Calculated properties

Compound & Symmetry & System & Functional & Remark & Result & experimental value \\
\hline
BeCo2Ti & Fm-3m & +2.25% biaxial strain in the (110) plane & PBE & - & calculated band gap 0.00 eV & - \\
AlGaInP3 & P3m1 & - & PET-MAD-S 1.6 (machine-learned potential) & - & bulk modulus 73 GPa & - \\
BaPt5 & P6/mmm & +1.5% biaxial strain in the (0001) plane & SevenNet-0 (machine-learned potential) & - & volume 20.3 Å³ per atom & - \\
Au4CuAgSn6 & P3m1 & - & r²SCAN & - & density of states within about 0.4 eV of the Fermi level 0.319 states/eV per atom & - \\
ReSb4 & P-1 & -1% biaxial strain in the (100) plane & PBEsol & - & volume 25.7 Å³ per atom & - \\
zirconium disulphide & P-3m1 & - & PET-OMat-S (machine-learned potential) & doubtful: it includes the strain energy of another functional's geometry & formation energy -1.54 eV per atom & formation enthalpy -135.3 kcal/mol (298 K) \\
Zr2Hf2S3Se5 & P3m1 & +1% biaxial strain in the (0001) plane & PBE+D3(BJ) & - & strain normal to the (0001) plane -0.417 % & - \\
4H-Ag & P63/mmc & started as P63/mmc & PBE & - & density of states within about 0.2 eV of the Fermi level 0.272 states/eV per atom; mean Fermi velocity 13.59 10⁵ m/s & - \\
FeCl2 & R-3m & - & PBE & - & density of states within about 0.2 eV of the Fermi level 0.760 states/eV per atom; mean Fermi velocity 1.638 10⁵ m/s; spin polarisation near the Fermi level -100 %; largest spin moment on one atom 3.546 μB & ordered moment 4.4 μB (hexagonal, for Fe, neutron diffraction) \\
CuSbCl4 & P2/m & - & LDA & without LO-TO splitting & highest zone-center phonon frequency 288 cm⁻¹ & - \\
ordered NiP0.5As0.5 & Amm2 & Amm2 order with 39% unlike pairs & PBE & - & density of states within about 0.4 eV of the Fermi level 0.528 states/eV per atom & - \\
MnCdC2O6 & R-3 & - & PBEsol & - & density 4.460 g/cm³; mean distance to the nearest neighbour 1.479 Å; lattice constant a 4.845 Å; lattice constant c 15.79 Å; mean distance from the Cd site to its 6 nearest neighbours 2.304 Å & - \\
KCsGe2Br6 & Pm & - & PBEsol & - & calculated band gap 2.87 eV & - \\
Ga2InAlP4 & P3m1 & P3m1 order with 30% unlike pairs & PET-OMat-S (machine-learned potential) & - & formation energy -0.40 eV per atom & - \\
zinc-blende gallium(III) antimonide & - & -2.4% uniaxial strain along [001], other dimensions held & GW (G₀W₀@PBE) & doubtful: the step to a band edge, which was taken from another method's bands, may not hold here & calculated band gap 0.94 eV & unstrained GaSb (zincblende, F-43m): band gap 0.75 eV (300 K, direct) \\
ordered Ge1.5Si1.5N4 & P-6 & -2.25% biaxial strain in the (0001) plane, other dimensions held & PBEsol & - & mean distance to the nearest neighbour 1.749 Å; shortest distance from Ge to its first shell of neighbours 1.815 Å; longest distance from Ge to its first shell of neighbours 1.843 Å & - \\